First-principles data

compound; symmetry; system; method; remark; result
Ru1 Se1 Te1; P2_1/c; Te-site Bi (Bi_{Te}), substituted fraction x = 1/8; r2SCAN+SOC; doubtful: it includes the strain energy of another functional's geometry; ΔE_sub 1.07 eV
Hf1 Se4 Ti1; C2/m; atomically thin sheet, 2 ML; optPBE-vdW; -; average DOS within approximately ±0.2 eV of the Fermi level 0.178 states/eV per atom
calcium tungstate (010) surface; P2/c; 17.3 Å slab; DFT-HSE06; -; electron affinity (EA) 2.81 eV
S3 Se4 Sn4 Te1; R3m; -; DFT-PBEsol; -; average DOS within approximately ±0.4 eV of the Fermi level 0.234 states/eV per atom
F8 Ni2 Pt1; C2/m; -; DFT-HSE06; not the ground state; atomic volume 12.0 A^3/atom
dolerophanite (Cu2SO5); -; O-site P (P_{O}) (site 3 of 4), substituted fraction x = 1/20; DFT-PBEsol; doubtful: the moment doesn't fit the electron count, so bands are partly filled on this k-mesh; "average DOS within approximately ±0.4 eV of the Fermi level 0.283 states/eV per atom; near-EF spin polarization -10.39 %; total spin magnetic moment of the cell 4.788 Bohr magnetons; max. atomic spin moment ms 0.626 Bohr magnetons"
Ni5Al2Ge; C2/m; Zn substituting for Al, 1 in 8; r2SCAN+rVV10; doubtful: it includes the strain energy of another functional's geometry; ΔE_sub 0.63 eV
magnesium selenide; R3m; -; DFT-r2SCAN; -; "length of lattice vector a 4.216 Å; unit cell dimension c 30.75 Å"